Simulation summary

compound & symmetry & functional & computed band gap [eV] \\
\hline
BiSrPO6 & #149 & PBEsol+D3(BJ) & 1.69 \\